{"formula": "GePtS3Se", "sg": "Pm, #6", "xc": "r2SCAN+rVV10", "mean electron effective mass [m_e]": 0.59}
{"formula": "CoPdGe2Si2", "sg": "R-3m, #166", "xc": "MACE-MPA-0 (machine-learned potential)", "remark": "without LO-TO splitting", "highest zone-center phonon frequency [cm-1]": 274}
{"formula": "Pb2AlNbO6", "sg": "Fm-3m, #225", "xc": "GLLB-SC", "calculated band gap [eV]": 4.39}
{"formula": "Ba2CoOsO6", "sg": "Fm-3m, #225", "xc": "r²SCAN", "net magnetic moment [μB/atom]": 0.52}
{"formula": "Ni2CuSn", "sg": "P4/mmm, #123", "xc": "LDA", "density of states within about 0.2 eV of the Fermi level [states/eV per atom]": 0.532, "mean Fermi velocity [10⁵ m/s]": 4.754, "energy relative to the Fm-3m structure [meV/atom]": 20.15}
{"formula": "SiC2N4", "sg": "Pn-3m, #224", "case": "+1.2% biaxial strain in the (111) plane", "xc": "SevenNet-0 (machine-learned potential)", "energy relative to the unstrained cell [meV/atom]": -2.901, "mean in-plane stress, positive in tension [GPa]": -3.047}
{"formula": "BeNa2GeS4", "sg": "I-4, #82", "xc": "PBEsol", "hole mass (harmonic mean over directions) [m_e]": 0.618, "median energy of the optical transitions [eV]": 6.089}
{"formula": "LaIrAl", "sg": "P-62m", "xc": "r²SCAN", "remark": "doubtful: it includes the strain energy of another functional's geometry", "formation energy [eV/atom]": -0.88}